Simulation summary

TaSiAs (space group P4/nmm) / r2SCAN+rVV10 / net spin moment: 0.00 μB per atom
HHgSbSr (space group #156) / r2SCAN / net spin moment: 0.00 μB per atom
PtF4 (platinum tetrafluoride) (space group #64) / r2SCAN+rVV10 / net spin moment: 0.00 μB per atom
potassium cadmium tin sulfide (K2CdSnS4) (space group #121) / HSEsol / net spin moment: 0.00 μB per atom
silver lead telluride (AgPbTe2) (space group #227) / r2SCAN+rVV10 / net spin moment: 0.00 μB per atom
Mn2(SO4)3 (manganese(III) sulphate) (space group #2) / r2SCAN / net spin moment: 0.00 μB per atom
ScVO4 (scandium vanadate) (space group #63) / r2SCAN / net spin moment: 0.00 μB per atom
Ba4NaO12Sb3 (space group #229) / PBE / net spin moment: 0.00 μB per atom
lead gold iodide (Pb2AuI7) (space group #2) / r2SCAN+rVV10 / net spin moment: 0.00 μB per atom
manganese iron ruthenium antimonide (MnFeRuSb) (space group #216) / r2SCAN / net spin moment: 0.00 μB per atom
cubic NaTaO3 (space group Pm-3m) / r2SCAN / net spin moment: 0.00 μB per atom
Lu-Mg compound LuMg3 (space group #221) / r2SCAN / net spin moment: 0.00 μB per atom